Relaxed structures from a DFT study of interstitial Ni in InAl3P4 (P-43m)

They can include metastable forms and reference structures, such as a clean host or a free molecule. Learned potentials proposed many of the starting structures, and made any amorphous part.

A periodic cell (Al18In6NiP24, charge +2, net moment 2 μB), relaxed in HSE06:
49
Lattice="-5.5794 -5.5794 5.5794 -5.5794 5.5794 5.5794 -5.5794 0 -11.1589" pbc="T T T"
P -7.064 1.404 -7.046
Al -8.378 -2.822 -5.701
In -5.508 0.007 -5.676
Al -8.385 2.755 -5.608
P -9.7 -4.156 -4.152
P -7.009 -1.48 -4.169
P -9.72 1.421 -4.173
Al -11.256 -2.838 -2.835
Ni -8.38 -2.758 -2.793
Al -2.766 -0.028 -2.808
Al -8.358 0.052 -2.828
Al -11.156 2.751 -2.836
Al -5.578 2.753 -2.805
P -7.025 -4.157 -1.484
P -9.744 -1.467 -1.452
P -4.093 -1.471 -1.469
P -12.608 1.415 -1.511
P -7.012 1.421 -1.467
P -9.699 4.049 -1.479
In -11.227 0.023 0.037
In -5.559 -0.036 -0.02
Al -8.342 2.751 -0.024
Al -8.354 -2.836 0.058
P -12.613 -1.518 1.426
P -7.019 -1.475 1.433
P -9.673 1.412 1.418
P -4.121 1.432 1.422
P -7.037 4.098 1.427
P -9.713 -4.175 1.455
Al -2.802 -0.027 2.742
Al -5.573 -2.819 2.752
Al -13.95 -0.114 2.763
Al -8.345 -0.028 2.768
Al -11.052 2.759 2.773
Al -5.572 2.755 2.756
P -7.025 -4.132 4.093
P -9.688 -1.492 4.07
P -4.132 -1.472 4.076
P -7.026 1.432 4.09
P -4.103 4.093 4.084
Al -8.375 -2.825 5.548
In -5.588 -0.035 5.532
Al -8.345 2.759 5.545
In -5.637 5.481 5.478
In -11.077 -0.099 5.603
P -7.049 -1.475 6.987
P -9.695 1.446 6.997
P -7.029 4.096 7.021
Al -8.376 -0.029 8.321

A periodic cell (Al18In6NiP24, charge +1, net moment 1 μB), relaxed in HSE06 with forces of up to 0.17 eV/Å left:
49
Lattice="-5.5794 -5.5794 5.5794 -5.5794 5.5794 5.5794 -5.5794 0 -11.1589" pbc="T T T"
P -7.058 1.423 -7.048
Al -8.361 -2.792 -5.653
In -5.505 0.016 -5.671
Al -8.383 2.758 -5.594
P -9.777 -4.176 -4.169
P -7.009 -1.417 -4.184
P -9.724 1.433 -4.15
Ni -8.176 -3.038 -3.03
Al -11.217 -2.814 -2.817
Al -8.369 0.016 -2.82
Al -2.788 -0.021 -2.815
Al -11.173 2.761 -2.822
Al -5.591 2.761 -2.807
P -9.692 -1.502 -1.496
P -4.114 -1.475 -1.475
P -12.612 1.423 -1.477
P -7.033 1.432 -1.468
P -9.697 4.066 -1.486
P -7.012 -4.187 -1.411
Al -8.363 -2.814 0.021
In -11.159 -0.023 -0.021
In -5.574 -0.027 -0.027
Al -8.359 2.76 -0.014
P -9.711 -4.149 1.447
P -12.608 -1.488 1.42
P -7.03 -1.464 1.434
P -9.701 1.425 1.431
P -4.13 1.431 1.425
P -7.037 4.104 1.434
Al -5.59 -2.812 2.762
Al -13.931 -0.072 2.773
Al -8.359 -0.016 2.77
Al -2.803 -0.02 2.759
Al -11.118 2.771 2.767
Al -5.583 2.754 2.762
P -7.038 -4.146 4.095
P -9.687 -1.495 4.082
P -4.139 -1.473 4.086
P -7.035 1.433 4.105
P -4.11 4.084 4.084
In -5.584 -0.028 5.55
In -5.624 5.488 5.488
Al -8.368 -2.823 5.559
In -11.074 -0.088 5.603
Al -8.365 2.764 5.555
P -7.051 -1.466 7.002
P -9.698 1.444 7.019
P -7.044 4.102 7.018
Al -8.372 -0.019 8.344

A periodic cell (Al18In6NiP24), relaxed in HSE06 with forces of up to 0.13 eV/Å left:
49
Lattice="-5.5794 -5.5794 5.5794 -5.5794 5.5794 5.5794 -5.5794 0 -11.1589" pbc="T T T"
P -9.675 -1.488 -7.052
P -7.019 1.435 -7.057
In -5.511 -0.006 -5.654
Al -8.341 -2.82 -5.587
In -11.13 -0.03 -5.606
Al -8.345 2.762 -5.593
P -9.746 -4.179 -4.177
P -6.983 -1.414 -4.174
P -9.691 1.436 -4.147
Ni -8.114 -3.041 -3.051
Al -11.153 -2.823 -2.832
Al -13.919 -0.014 -2.809
Al -8.332 -0.003 -2.826
Al -2.779 -0.022 -2.813
Al -11.142 2.767 -2.813
Al -5.568 2.763 -2.812
P -9.648 -1.509 -1.509
P -4.107 -1.488 -1.485
P -12.586 1.431 -1.47
P -7.014 1.437 -1.466
P -9.661 4.097 -1.5
P -6.99 -4.175 -1.413
Al -8.33 -2.821 -0.001
In -11.123 -0.037 -0.034
In -5.555 -0.031 -0.031
Al -8.351 2.769 -0.017
P -9.688 -4.144 1.437
P -12.586 -1.477 1.426
P -7.009 -1.466 1.44
P -9.685 1.429 1.43
P -4.107 1.426 1.43
P -7.018 4.097 1.443
Al -5.56 -2.811 2.772
Al -13.914 -0.008 2.752
Al -8.347 -0.014 2.767
Al -2.774 -0.022 2.773
Al -11.151 2.759 2.76
Al -5.561 2.753 2.768
P -7.018 -4.152 4.098
P -9.669 -1.495 4.091
P -7.015 1.429 4.111
P -4.087 4.084 4.086
In -5.583 5.501 5.511
Al -8.343 -2.822 5.562
In -11.096 -0.072 5.581
Al -8.357 2.764 5.559
P -7.018 -1.469 7.007
P -9.683 1.432 7.021
P -7.026 4.096 7.018

A periodic cell (Al18In6NiP24, charge -1, net moment 1 μB), relaxed in HSE06 with forces of up to 0.18 eV/Å left:
49
Lattice="-5.5794 -5.5794 5.5794 -5.5794 5.5794 5.5794 -5.5794 0 -11.1589" pbc="T T T"
P -7.022 1.433 -7.059
P -9.666 4.081 -7.07
P -9.676 -1.484 -7.047
In -5.507 0.011 -5.656
Al -8.337 -2.824 -5.584
Al -8.337 2.756 -5.588
P -9.755 -4.182 -4.175
P -6.988 -1.401 -4.173
P -9.698 1.444 -4.149
Ni -8.034 -3.121 -3.123
Al -11.144 -2.828 -2.823
Al -8.334 0.02 -2.827
Al -2.773 -0.025 -2.801
Al -11.144 2.761 -2.804
Al -5.572 2.757 -2.82
P -9.647 -1.501 -1.51
P -4.113 -1.484 -1.483
P -12.599 1.43 -1.475
P -7.014 1.444 -1.46
P -9.664 4.093 -1.498
P -6.988 -4.181 -1.404
Al -8.336 -2.825 -0.01
In -11.121 -0.011 -0.038
In -5.556 -0.036 -0.024
Al -8.359 2.761 -0.016
P -9.684 -4.144 1.44
P -12.579 -1.474 1.42
P -7.015 -1.467 1.442
P -9.683 1.428 1.442
P -4.11 1.431 1.429
P -7.026 4.099 1.446
Al -5.563 -2.796 2.776
Al -13.914 -0.009 2.752
Al -8.338 -0.019 2.779
Al -2.784 -0.026 2.767
Al -11.155 2.754 2.756
Al -5.563 2.771 2.767
P -7.018 -4.148 4.103
P -9.668 -1.496 4.088
P -7.013 1.437 4.114
In -5.589 5.488 5.506
Al -8.343 -2.805 5.566
In -11.09 -0.088 5.587
In -5.558 -0.035 5.554
Al -8.361 2.78 5.56
P -7.018 -1.468 7.015
P -9.689 1.437 7.02
P -7.029 4.098 7.022
Al -8.355 -0.02 8.341

A periodic cell (Al18In6NiP24, charge +4), relaxed in HSE06 with forces of up to 0.17 eV/Å left:
49
Lattice="-5.5794 -5.5794 5.5794 -5.5794 5.5794 5.5794 -5.5794 0 -11.1589" pbc="T T T"
P -7.031 -1.454 -9.657
P -7.085 1.415 -7.014
Al -8.366 -2.787 -5.754
In -5.486 0.065 -5.684
Al -8.396 2.77 -5.577
P -9.73 1.437 -4.161
P -7.085 -1.572 -4.056
P -9.505 -3.977 -3.97
Al -11.279 -2.8 -2.801
Al -2.772 0.016 -2.774
Al -8.363 0.122 -2.801
Al -11.146 2.759 -2.819
Al -5.591 2.769 -2.774
Ni -8.515 -2.49 -2.637
P -7.178 -3.976 -1.666
P -15.237 -1.46 -1.48
P -12.599 1.435 -1.507
P -9.831 -1.374 -1.35
P -4.074 -1.429 -1.424
P -7.002 1.439 -1.433
P -9.726 4.042 -1.421
In -5.566 -0.021 0.009
Al -8.33 2.758 0.001
Al -8.375 -2.791 0.09
In -11.291 0.105 0.133
P -12.614 -1.526 1.446
P -9.638 1.421 1.44
P -4.136 1.458 1.437
P -9.731 -4.156 1.482
P -7.02 -1.459 1.453
P -7.066 4.131 1.461
Al -5.574 -2.779 2.774
Al -13.952 -0.19 2.792
Al -8.32 0 2.795
Al -2.829 0.009 2.759
Al -10.955 2.787 2.79
Al -5.576 2.767 2.783
P -7.024 -4.079 4.117
P -9.684 -1.468 4.063
P -4.149 -1.431 4.095
P -7.021 1.458 4.128
In -5.767 5.378 5.379
Al -8.39 -2.802 5.577
In -5.6 -0.02 5.563
Al -8.332 2.785 5.572
In -10.951 -0.2 5.752
P -7.06 -1.458 7.007
P -9.695 1.494 7.027
Al -8.363 0.004 8.338

A periodic cell (Al18In6NiP24, charge -2), relaxed in HSE06:
49
Lattice="-5.5794 -5.5794 5.5794 -5.5794 5.5794 5.5794 -5.5794 0 -11.1589" pbc="T T T"
P -7.01 1.403 -7.075
Al -8.291 -2.871 -5.67
In -11.13 -0.042 -5.585
In -5.593 -0.047 -5.571
Al -8.341 2.674 -5.605
P -9.737 -4.086 -4.09
P -7.079 -1.418 -4.083
P -9.702 1.416 -4.133
Ni -7.528 -3.636 -3.628
Al -11.129 2.778 -2.85
Al -2.743 -0.024 -2.815
Al -5.555 2.669 -2.82
Al -11.123 -2.74 -2.724
Al -8.44 -0.032 -2.71
P -12.614 1.431 -1.661
P -15.232 -1.482 -1.469
P -4.099 -1.462 -1.481
P -9.697 4.088 -1.457
P -7.095 -4.086 -1.426
P -7.014 1.415 -1.445
P -9.873 -1.312 -1.294
Al -8.451 -2.739 -0.039
In -16.666 0.012 -0.02
In -5.568 -0.043 -0.008
Al -8.301 2.781 -0.021
In -11.595 0.438 0.435
P -9.667 -4.182 1.43
P -12.604 -1.658 1.446
P -7.007 -1.506 1.441
P -4.109 1.437 1.427
P -6.967 4.135 1.425
P -9.504 1.442 1.463
Al -13.901 -0.094 2.73
Al -2.766 -0.025 2.748
Al -11.073 2.719 2.72
Al -5.544 -2.803 2.76
Al -8.277 -0.042 2.785
Al -5.545 2.787 2.775
P -6.997 -4.141 4.097
P -9.688 -1.49 4.071
P -4.095 -1.473 4.097
P -6.986 1.442 4.127
Al -8.356 -2.811 5.538
In -11.149 0.014 5.482
Al -8.341 2.796 5.549
P -7.027 -1.506 6.992
P -9.696 1.442 6.971
P -6.999 4.132 6.98
Al -8.366 -0.044 8.268

A periodic cell (Al18In6NiP24, charge +3, net moment 3 μB), relaxed in HSE06:
49
Lattice="-5.5794 -5.5794 5.5794 -5.5794 5.5794 5.5794 -5.5794 0 -11.1589" pbc="T T T"
P -7.083 1.398 -7.045
Al -8.359 -2.819 -5.726
In -5.496 0.044 -5.686
Al -8.395 2.757 -5.611
P -9.721 1.423 -4.176
P -9.686 -4.146 -4.134
P -7.034 -1.502 -4.142
Al -11.287 -2.823 -2.818
Ni -8.37 -2.81 -2.829
Al -2.768 -0.032 -2.794
Al -8.364 0.08 -2.82
Al -11.152 2.755 -2.844
Al -5.577 2.756 -2.796
P -7.05 -4.142 -1.503
P -9.691 -1.508 -1.494
P -4.096 -1.477 -1.464
P -12.599 1.404 -1.535
P -7.008 1.425 -1.462
P -9.711 4.047 -1.468
In -11.228 0.044 0.039
In -5.556 -0.032 -0.019
Al -8.335 2.757 -0.026
Al -8.368 -2.822 0.088
P -12.594 -1.531 1.406
P -7.012 -1.472 1.435
P -9.647 1.399 1.408
P -4.127 1.436 1.425
P -7.048 4.104 1.433
P -9.713 -4.178 1.474
Al -2.817 -0.029 2.741
Al -5.575 -2.813 2.759
Al -13.941 -0.151 2.76
Al -8.332 -0.03 2.777
Al -11.025 2.755 2.759
Al -5.576 2.758 2.757
P -7.034 -4.116 4.095
P -9.692 -1.482 4.065
P -4.135 -1.474 4.083
P -7.024 1.438 4.093
In -5.59 -0.03 5.532
Al -8.339 2.76 5.548
In -5.675 5.461 5.452
Al -8.388 -2.82 5.554
In -11.053 -0.116 5.638
P -7.051 -1.473 6.981
P -9.697 1.463 7.003
P -7.035 4.1 7.034
Al -8.382 -0.033 8.31
P -9.68 -1.478 9.663

A periodic cell (Al18In6NiP24, charge +2, net moment 2 μB), relaxed in DD-RSH-CAM with forces of up to 0.11 eV/Å left:
49
Lattice="-5.5794 -5.5794 5.5794 -5.5794 5.5794 5.5794 -5.5794 0 -11.1589" pbc="T T T"
P -7.071 1.412 -7.056
Al -8.381 -2.823 -5.703
In -5.5 0.032 -5.688
Al -8.387 2.758 -5.612
P -9.73 -4.189 -4.183
P -6.988 -1.453 -4.194
P -9.722 1.427 -4.175
Al -11.26 -2.836 -2.838
Ni -8.375 -2.775 -2.801
Al -2.767 -0.032 -2.811
Al -8.358 0.068 -2.829
Al -11.159 2.756 -2.839
Al -5.574 2.757 -2.802
P -4.092 -1.474 -1.472
P -12.611 1.42 -1.515
P -7.011 1.427 -1.465
P -9.698 4.047 -1.481
P -9.754 -1.451 -1.438
In -5.556 -0.035 -0.019
Al -8.34 2.756 -0.021
Al -8.35 -2.834 0.068
In -11.237 0.044 0.052
P -12.615 -1.522 1.428
P -7.016 -1.474 1.439
P -9.666 1.419 1.425
P -4.117 1.432 1.424
P -7.036 4.09 1.437
P -9.707 -4.168 1.46
Al -2.801 -0.029 2.74
Al -5.573 -2.823 2.754
Al -13.951 -0.116 2.763
Al -8.346 -0.029 2.772
Al -5.571 2.749 2.757
Al -11.054 2.759 2.774
P -7.035 -4.132 4.085
P -9.683 -1.494 4.073
P -4.13 -1.474 4.072
P -12.577 1.389 4.126
P -7.029 1.433 4.088
P -4.105 4.088 4.078
Al -8.373 -2.827 5.548
In -5.589 -0.035 5.53
Al -8.35 2.754 5.544
In -5.653 5.472 5.465
In -11.067 -0.109 5.622
P -7.053 -1.474 6.987
P -9.687 1.446 7.006
P -7.038 4.09 7.018
Al -8.376 -0.031 8.325

A periodic cell (Al18In6NiP24, charge +1, net moment 1 μB), relaxed in DD-RSH-CAM:
49
Lattice="-5.5794 -5.5794 5.5794 -5.5794 5.5794 5.5794 -5.5794 0 -11.1589" pbc="T T T"
P -7.056 1.423 -7.066
Al -8.368 -2.811 -5.655
In -5.503 0.025 -5.685
Al -8.378 2.756 -5.606
P -9.755 -4.194 -4.188
P -6.979 -1.423 -4.198
P -9.708 1.428 -4.154
Ni -8.334 -2.86 -2.862
Al -11.221 -2.816 -2.831
Al -8.356 0.013 -2.824
Al -2.784 -0.029 -2.816
Al -11.163 2.757 -2.83
Al -5.582 2.755 -2.809
P -9.724 -1.473 -1.462
P -4.105 -1.48 -1.472
P -12.611 1.423 -1.494
P -7.029 1.429 -1.472
P -9.69 4.064 -1.496
P -6.999 -4.191 -1.43
Al -8.351 -2.813 0.03
In -11.188 0.005 0.008
In -5.571 -0.032 -0.029
Al -8.356 2.758 -0.02
P -9.7 -4.152 1.445
P -12.607 -1.504 1.419
P -7.024 -1.468 1.442
P -9.687 1.425 1.431
P -4.123 1.424 1.425
P -7.037 4.089 1.438
Al -5.582 -2.821 2.762
Al -13.941 -0.081 2.751
Al -8.359 -0.023 2.774
Al -2.8 -0.03 2.753
Al -5.577 2.748 2.76
Al -11.105 2.773 2.768
P -7.045 -4.144 4.088
P -9.689 -1.499 4.08
P -4.13 -1.482 4.087
P -7.03 1.428 4.099
P -4.107 4.08 4.079
In -5.577 -0.03 5.547
In -5.63 5.488 5.483
Al -8.373 -2.825 5.552
In -11.091 -0.088 5.602
Al -8.361 2.752 5.555
P -7.047 -1.474 6.993
P -9.694 1.438 7.019
P -7.043 4.091 7.015
Al -8.369 -0.026 8.337

A periodic cell (Al18In6NiP24), relaxed in DD-RSH-CAM with forces of up to 0.16 eV/Å left:
49
Lattice="-5.5794 -5.5794 5.5794 -5.5794 5.5794 5.5794 -5.5794 0 -11.1589" pbc="T T T"
P -9.674 -1.489 -7.057
P -7.021 1.438 -7.059
In -5.513 -0.005 -5.652
Al -8.343 -2.817 -5.588
In -11.13 -0.03 -5.606
Al -8.345 2.763 -5.593
P -9.741 -4.18 -4.176
P -6.983 -1.419 -4.175
P -9.688 1.438 -4.145
Ni -8.112 -3.043 -3.053
Al -11.152 -2.823 -2.833
Al -13.919 -0.014 -2.808
Al -8.331 -0.004 -2.828
Al -2.778 -0.021 -2.814
Al -11.143 2.767 -2.812
Al -5.568 2.764 -2.812
P -9.647 -1.51 -1.51
P -4.102 -1.489 -1.486
P -12.589 1.433 -1.47
P -7.016 1.439 -1.468
P -9.661 4.093 -1.5
P -6.99 -4.176 -1.419
Al -8.329 -2.821 -0.002
In -11.122 -0.038 -0.035
In -5.555 -0.032 -0.032
Al -8.351 2.769 -0.016
P -9.686 -4.141 1.438
P -12.589 -1.477 1.429
P -7.011 -1.468 1.442
P -9.685 1.431 1.433
P -4.105 1.428 1.431
P -7.019 4.094 1.446
Al -5.561 -2.812 2.772
Al -13.917 -0.011 2.755
Al -8.348 -0.014 2.768
Al -2.774 -0.021 2.772
Al -11.15 2.762 2.762
Al -5.561 2.753 2.768
P -7.02 -4.15 4.097
P -9.667 -1.496 4.09
P -7.018 1.43 4.109
P -4.086 4.082 4.085
In -5.582 5.503 5.513
Al -8.343 -2.821 5.562
In -11.098 -0.07 5.581
Al -8.357 2.763 5.56
P -7.02 -1.471 7.009
P -9.681 1.433 7.024
P -7.028 4.095 7.019

A periodic cell (Al18In6NiP24), relaxed in DD-RSH-CAM with forces of up to 0.15 eV/Å left:
49
Lattice="-5.5794 -5.5794 5.5794 -5.5794 5.5794 5.5794 -5.5794 0 -11.1589" pbc="T T T"
P -7.034 1.429 -7.079
In -5.486 0.048 -5.681
Al -8.345 -2.817 -5.625
Al -8.343 2.75 -5.602
P -9.734 -4.2 -4.199
P -6.962 -1.413 -4.196
P -9.695 1.432 -4.166
Ni -8.308 -2.89 -2.847
Al -11.16 -2.825 -2.822
Al -8.337 0.04 -2.826
Al -2.755 -0.028 -2.806
Al -11.133 2.748 -2.813
Al -5.557 2.75 -2.82
P -9.695 -1.451 -1.47
P -4.089 -1.483 -1.483
P -12.601 1.426 -1.492
P -6.994 1.431 -1.47
P -9.67 4.071 -1.486
Al -8.34 -2.823 -0.008
In -11.161 0.03 0.008
In -5.541 -0.037 -0.025
Al -8.341 2.747 -0.027
P -9.665 -4.15 1.442
P -12.58 -1.499 1.42
P -7.008 -1.476 1.428
P -9.657 1.425 1.445
P -4.095 1.435 1.423
P -7.025 4.082 1.443
Al -2.781 -0.033 2.746
Al -5.556 -2.803 2.762
Al -13.921 -0.061 2.762
Al -8.324 -0.032 2.779
Al -11.107 2.761 2.764
Al -5.557 2.754 2.76
P -7.009 -4.143 4.091
P -9.659 -1.503 4.082
P -4.097 -1.482 4.092
P -7.01 1.435 4.105
P -4.084 4.072 4.079
P -12.537 1.38 4.152
In -5.56 -0.04 5.545
In -5.602 5.477 5.492
Al -8.336 -2.815 5.554
In -11.074 -0.103 5.603
Al -8.349 2.766 5.557
P -7.017 -1.476 7.011
P -9.679 1.437 7.015
P -7.02 4.082 7.022
Al -8.358 -0.028 8.335

A periodic cell (Al18In6NiP24, charge -1, net moment 1 μB), relaxed in DD-RSH-CAM with forces of up to 0.24 eV/Å left:
49
Lattice="-5.5794 -5.5794 5.5794 -5.5794 5.5794 5.5794 -5.5794 0 -11.1589" pbc="T T T"
P -9.674 -1.486 -7.051
P -7.026 1.436 -7.062
P -9.663 4.08 -7.07
In -5.509 0.014 -5.654
Al -8.339 -2.823 -5.586
Al -8.337 2.756 -5.587
P -9.75 -4.183 -4.175
P -6.986 -1.405 -4.175
P -9.696 1.443 -4.147
Ni -8.03 -3.125 -3.127
Al -11.144 -2.83 -2.824
Al -8.333 0.018 -2.828
Al -2.772 -0.024 -2.801
Al -11.144 2.759 -2.804
Al -5.573 2.757 -2.819
P -9.646 -1.503 -1.512
P -4.108 -1.486 -1.486
P -12.601 1.431 -1.475
P -7.016 1.443 -1.462
P -9.664 4.089 -1.497
P -6.988 -4.182 -1.409
Al -8.335 -2.828 -0.011
In -11.119 -0.013 -0.039
In -5.555 -0.037 -0.024
Al -8.359 2.76 -0.016
P -9.681 -4.141 1.443
P -12.582 -1.474 1.423
P -7.019 -1.468 1.443
P -9.682 1.429 1.444
P -4.108 1.435 1.43
P -7.029 4.097 1.447
Al -5.564 -2.794 2.775
Al -13.917 -0.011 2.756
Al -8.338 -0.019 2.78
Al -2.785 -0.026 2.765
Al -11.153 2.755 2.758
Al -5.563 2.773 2.767
P -7.021 -4.143 4.102
P -9.668 -1.497 4.086
P -7.015 1.441 4.112
In -5.59 5.491 5.508
Al -8.344 -2.802 5.565
In -11.091 -0.085 5.588
In -5.559 -0.036 5.552
Al -8.359 2.781 5.561
P -7.02 -1.47 7.019
P -9.687 1.441 7.023
P -7.03 4.096 7.026
Al -8.355 -0.02 8.341

A periodic cell (Al18In6NiP24, charge -1, net moment 1 μB), relaxed in DD-RSH-CAM:
49
Lattice="-5.5794 -5.5794 5.5794 -5.5794 5.5794 5.5794 -5.5794 0 -11.1589" pbc="T T T"
P -9.674 -1.486 -7.058
P -7.035 1.422 -7.09
P -9.655 4.074 -7.075
In -5.473 0.077 -5.688
Al -8.335 -2.829 -5.606
Al -8.329 2.74 -5.601
P -9.732 -4.208 -4.202
P -6.96 -1.414 -4.198
P -9.694 1.433 -4.173
P -12.586 -1.479 -4.144
P -12.604 4.077 -4.133
Ni -8.332 -2.886 -2.829
Al -11.138 -2.836 -2.812
Al -8.331 0.05 -2.829
Al -2.745 -0.04 -2.793
Al -11.129 2.736 -2.809
Al -5.558 2.741 -2.832
P -4.102 -1.484 -1.488
P -9.702 -1.426 -1.459
P -12.614 1.428 -1.498
P -6.987 1.433 -1.466
P -9.67 4.071 -1.49
Al -8.346 -2.833 -0.025
In -5.538 -0.043 -0.015
In -11.174 0.069 0.014
Al -8.351 2.735 -0.032
P -9.65 -4.153 1.449
P -12.573 -1.498 1.413
P -7.013 -1.479 1.428
P -4.098 1.44 1.423
P -7.03 4.077 1.44
P -9.656 1.424 1.455
Al -2.793 -0.042 2.741
Al -5.556 -2.791 2.763
Al -13.915 -0.044 2.755
Al -8.318 -0.038 2.784
Al -11.129 2.749 2.754
Al -5.555 2.775 2.763
P -7.009 -4.138 4.093
P -9.66 -1.506 4.077
P -12.535 1.372 4.15
P -7.009 1.441 4.102
In -5.567 -0.044 5.538
In -5.619 5.46 5.482
Al -8.335 -2.797 5.558
In -11.063 -0.12 5.617
Al -8.352 2.782 5.55
P -9.678 1.442 7.012
Al -8.362 -0.036 8.322

A periodic cell (Al18In6NiP24, charge +4), relaxed in DD-RSH-CAM with forces of up to 0.16 eV/Å left:
49
Lattice="-5.5794 -5.5794 5.5794 -5.5794 5.5794 5.5794 -5.5794 0 -11.1589" pbc="T T T"
P -7.04 -1.446 -9.688
P -7.093 1.445 -7.039
Al -8.39 -2.804 -5.667
In -5.522 0.034 -5.656
Al -8.387 2.796 -5.583
P -6.999 -1.452 -4.155
P -9.733 -4.126 -4.141
P -9.712 1.487 -4.129
Al -11.287 -2.813 -2.821
Ni -8.381 -2.739 -2.779
Al -8.362 0.05 -2.794
Al -2.776 -0.019 -2.789
Al -11.175 2.787 -2.802
P -12.608 1.45 -1.475
P -9.704 4.095 -1.457
P -7.012 -4.129 -1.437
P -9.749 -1.45 -1.42
P -4.093 -1.428 -1.434
P -7.031 1.492 -1.45
In -5.583 -0.022 -0.002
Al -8.353 2.798 0.009
Al -8.349 -2.806 0.09
In -11.217 0.042 0.069
P -9.718 -4.135 1.475
P -12.615 -1.477 1.451
P -7.01 -1.45 1.474
P -9.65 1.445 1.466
P -4.126 1.485 1.471
P -7.034 4.139 1.46
Al -11.149 -2.791 2.796
Al -5.581 -2.816 2.79
Al -13.95 -0.085 2.788
Al -8.338 -0.044 2.809
Al -2.827 -0.041 2.77
Al -11.043 2.771 2.815
Al -5.582 2.801 2.793
P -7.068 -4.099 4.107
P -9.7 -1.456 4.108
P -4.15 -1.451 4.105
P -7.042 1.483 4.111
In -5.647 5.525 5.521
Al -8.386 -2.799 5.574
In -11.084 -0.054 5.63
In -5.576 -0.021 5.572
Al -8.355 2.784 5.583
P -7.066 -1.427 7.007
P -9.673 1.483 7.053
Al -8.381 -0.021 8.364
P -9.7 -1.442 9.697

A periodic cell (Al18In6NiP24, charge -2), relaxed in DD-RSH-CAM:
49
Lattice="-5.5794 -5.5794 5.5794 -5.5794 5.5794 5.5794 -5.5794 0 -11.1589" pbc="T T T"
P -9.671 -1.474 -7.063
P -7.014 1.409 -7.081
Al -8.294 -2.87 -5.665
In -11.132 -0.042 -5.588
In -5.589 -0.032 -5.576
Al -8.34 2.675 -5.605
P -9.737 -4.094 -4.097
P -7.07 -1.418 -4.093
P -9.698 1.417 -4.131
Ni -7.539 -3.624 -3.617
Al -2.743 -0.025 -2.814
Al -5.555 2.67 -2.821
Al -11.127 2.775 -2.847
Al -11.121 -2.743 -2.729
Al -8.436 -0.033 -2.715
P -12.616 1.434 -1.654
P -15.23 -1.484 -1.47
P -4.098 -1.464 -1.484
P -9.695 4.088 -1.458
P -7.087 -4.095 -1.425
P -7.016 1.416 -1.45
P -9.869 -1.316 -1.298
Al -8.446 -2.742 -0.042
In -16.679 0.006 -0.026
In -5.567 -0.042 -0.007
Al -8.304 2.778 -0.023
In -11.585 0.428 0.426
P -9.661 -4.176 1.432
P -12.607 -1.653 1.449
P -7.009 -1.508 1.44
P -4.106 1.441 1.428
P -6.973 4.128 1.43
P -9.51 1.445 1.466
Al -13.904 -0.088 2.733
Al -2.767 -0.025 2.745
Al -11.078 2.72 2.723
Al -5.544 -2.799 2.761
Al -8.279 -0.044 2.785
Al -5.545 2.787 2.776
P -7.001 -4.136 4.093
P -9.687 -1.491 4.069
P -6.99 1.444 4.123
Al -8.355 -2.808 5.539
In -11.143 0.007 5.496
Al -8.343 2.796 5.549
P -7.027 -1.506 6.995
P -9.691 1.446 6.979
P -7.002 4.125 6.986
Al -8.366 -0.046 8.272

A periodic cell (Al18In6NiP24, charge +3, net moment 3 μB), relaxed in DD-RSH-CAM with forces of up to 0.11 eV/Å left:
49
Lattice="-5.5794 -5.5794 5.5794 -5.5794 5.5794 5.5794 -5.5794 0 -11.1589" pbc="T T T"
P -7.081 1.42 -7.073
Al -8.369 -2.812 -5.712
In -5.516 0.041 -5.686
Al -8.382 2.762 -5.615
P -9.748 -4.196 -4.199
P -6.987 -1.467 -4.191
P -9.708 1.445 -4.161
Al -11.266 -2.813 -2.83
Ni -8.368 -2.848 -2.827
Al -8.363 0.031 -2.821
Al -2.773 -0.036 -2.815
Al -11.164 2.761 -2.836
Al -5.568 2.76 -2.806
P -4.086 -1.468 -1.464
P -12.603 1.419 -1.513
P -7.021 1.444 -1.478
P -9.711 4.059 -1.472
P -9.739 -1.471 -1.449
In -11.208 0.043 0.04
In -5.569 -0.048 -0.031
Al -8.344 2.763 -0.022
Al -8.358 -2.813 0.072
P -12.595 -1.515 1.41
P -7.01 -1.467 1.446
P -9.649 1.422 1.434
P -4.126 1.442 1.422
P -7.037 4.095 1.44
P -9.706 -4.162 1.453
Al -2.809 -0.041 2.732
Al -5.577 -2.83 2.76
Al -13.943 -0.139 2.76
Al -8.34 -0.042 2.786
Al -11.046 2.765 2.77
Al -5.575 2.752 2.76
P -7.048 -4.131 4.081
P -9.69 -1.485 4.082
P -4.138 -1.469 4.071
P -12.564 1.385 4.138
P -7.026 1.443 4.099
P -4.11 4.09 4.079
Al -8.376 -2.828 5.543
In -5.577 -0.048 5.546
In -5.659 5.475 5.459
In -11.068 -0.102 5.631
Al -8.355 2.751 5.558
P -7.064 -1.465 6.981
P -9.684 1.448 7.021
P -7.038 4.097 7.013
Al -8.376 -0.036 8.334

A periodic cell (Al18In6NiP24, charge +1, net moment 1 μB), relaxed in HSE06:
49
Lattice="-5.5794 -5.5794 5.5794 -5.5794 5.5794 5.5794 -5.5794 0 -11.1589" pbc="T T T"
P -7.055 1.419 -7.06
In -5.512 0.014 -5.677
Al -8.366 -2.812 -5.649
Al -8.379 2.757 -5.605
P -9.747 -4.186 -4.175
P -6.995 -1.441 -4.186
P -9.713 1.423 -4.16
Ni -8.335 -2.855 -2.86
Al -11.222 -2.817 -2.833
Al -8.362 0.01 -2.824
Al -2.786 -0.031 -2.815
Al -11.156 2.756 -2.823
Al -5.581 2.757 -2.808
P -9.723 -1.489 -1.468
P -4.114 -1.481 -1.474
P -12.609 1.421 -1.489
P -7.025 1.423 -1.473
P -9.686 4.074 -1.492
P -7.01 -4.182 -1.438
Al -8.355 -2.815 0.029
In -11.181 0 0.002
In -5.567 -0.03 -0.027
Al -8.355 2.755 -0.023
P -9.708 -4.16 1.442
P -12.602 -1.5 1.417
P -7.019 -1.47 1.435
P -9.688 1.421 1.429
P -4.122 1.427 1.424
P -7.037 4.094 1.432
Al -2.796 -0.031 2.75
Al -5.575 -2.816 2.762
Al -13.934 -0.07 2.75
Al -8.355 -0.026 2.77
Al -5.58 2.749 2.758
Al -11.111 2.767 2.763
P -7.037 -4.146 4.083
P -9.689 -1.494 4.084
P -4.125 -1.478 4.091
P -7.033 1.429 4.102
P -4.115 4.083 4.083
Al -8.368 -2.827 5.549
In -5.58 -0.031 5.543
In -5.624 5.499 5.489
In -11.095 -0.08 5.596
Al -8.362 2.76 5.555
P -7.049 -1.469 6.991
P -9.695 1.436 7.014
P -7.03 4.092 7.015
Al -8.372 -0.026 8.341
